Simulation summary

crystal, space group, case, method, remark, result
2H-MoTe2, P63/mmc, interstitial Zn, r2SCAN+rVV10, -, distance between Zn and its nearest neighbor Te in the +2 charge state 2.74 angstrom; distance between Zn and its nearest neighbor Te in the +1 charge state 2.76 angstrom; distance between Zn and its nearest neighbor Te in the 0 charge state 2.74 angstrom
gaseous CrO2(CH3)Cl, -, -, ωB97X-D3(BJ), "a species has a lower, rearranged form", dipole moment μ 2.36 D
substitutional Sn on the W site in amorphous WN, -, average over sites, RPBE on r2SCAN geometries, not checked against measurements; a learned potential made the glass; only 2 sites gave a value; sites were chosen for an easy hop of the host's atom, "binding energy with an adjacent tungsten vacancy, positive when binding is favorable 0.40 eV; ΔE_a vs W self-diffusion, vacancy hop (barrier difference − binding) -1.23 eV"
B1 TaC (001)–FCC Cu (111) contact, -, "stack order bottom → top, 5:9 coincidence-lattice match, strained by at most 1%, twist angle 16° between consecutive crystals' close-packed rows", PBEsol + spin-orbit coupling + Landauer transport, the same calculation in r2SCAN missed its lab check on sharp joins of pure metals; an idealized interface, "RA product 1.38 fΩ m²; mean electron reflection probability 1 − ⟨T⟩, incident from the bottom TaC lead 55.0 %; mean reflection coefficient for electrons arriving from the top Cu layer 62.0 %; area-normalized Landauer conductance 0.4226 ×10¹⁵ S/m²"
C-type Y2O3, -, "N_O defect, charge +3, spin 1, about C1 symmetry, nucleus: Y with 5 O at 2.12 to 2.28 Å and 1 N at 2.68 Å, 2.68 Å from the atom with the most spin", HSE, this charge is never the stable one; the isotropic part lacks core polarization, isotropic part of the ⁸⁹Y hyperfine tensor -1.86 MHz; ⁸⁹Y dipolar hyperfine coupling constant T (A∥ = A_iso + 2T) -1.10 MHz
the gas-phase reaction Si(CH3)2(N(CH3)2)2 + Si(NH2)4 → Si(CH3)2(N(CH3)2)(NHSi(NH2)3) + HN(CH3)2, -, second reactant: a molecular model of an amino group; surface modeled: silicon nitride, ωB97M-V//ωB97X-D3(BJ), -, "transmission coefficient κ (Eckart tunneling, highest TS, 100 °C) 1; transmission coefficient κ (Eckart tunneling, highest TS, 200 °C) 1; transmission coefficient κ (Eckart tunneling, highest TS, 300 °C) 1; transmission coefficient κ (Eckart tunneling, highest TS, 400 °C) 1"
"heavily gallium-doped 3C-SiC (F-43m, doping concentration 1.5×10²¹ cm⁻³, 3.12% Si-site substitution)", -, "neutral dopants arranged periodically, fixed undoped r2SCAN cell, without spin-orbit interaction", LAK on r2SCAN geometries, the same calculation in HSE06 missed its lab check, optical (conductivity) effective mass of holes 0.748 m_e; bare free-carrier plasmon energy 1.67 eV
CH3CHC(O)CHCHCHCH adsorbed on Ni(111), -, -, r2SCAN+rVV10//rev-vdW-DF2, "the same calculation in rev-vdW-DF2 missed its lab check; close to its periodic image, so may depend on the cell's size", "E_form (ref. CH4(g), H2O(g), H2(g)) 6.81 eV"
amorphous InGaZnO4, -, "Zn atom (bonded to 4 O; 3.82 Å from the defect) at an O vacancy (charge 0; the missing O was bonded to 1 In, 1 Ga and 2 Zn; nearest metals Ga at 1.5 Å, Zn at 1.7 Å, In at 2.3 Å, Zn at 2.6 Å and Zn at 3.3 Å)", r²SCAN, such values missed their lab check; a learned potential made the glass, nuclear quadrupole coupling constant C_Q of ⁶⁷Zn 22.7 MHz; electric field gradient asymmetry parameter 0.56
Si2 Zr1, Cmcm, "F substituting for Si in an off-center position, Si (4c), 1NN: Si, 2.60 Å", r2SCAN + defect scattering theory, not checked against measurements, "isotropic average of the dilute-limit defect resistivity per at.% 37.3 μΩ cm per at.%; specific residual resistivity along the a axis (dilute limit) 18.3 μΩ cm per at.%; dρ_0,b/dc (c → 0) 79.7 μΩ cm per at.%; dilute-limit defect resistivity per at.% for current along c 13.8 μΩ cm per at.%"
gaseous nOctSH, -, name: 1-octanethiol, ωB97M-V without VV10//ωB97X-D3(BJ), -, μ 1.49 D
Al1 N1, P63mc, "hexagonal wurtzite, shear plane (11-22), shear direction [-1-123], cell otherwise free to deform", r²SCAN, -, small-strain shear modulus 141 GPa